First-principles data

formula & case & theory & remark & magnitude of the difference between its faces' vacuum levels [eV] \\
\hline
a free-standing (100) film of 6 cation layers cut from polar orthorhombic (Pca21) ZrO2 & polar axis c, with 4 H2O taken up on each face per 26 Å² cell & PBEsol on r2SCAN+rVV10 geometries & not checked against measurements; some molecules are loosely bound and turn easily; sensitive to the arrangement of H & 1.60 \\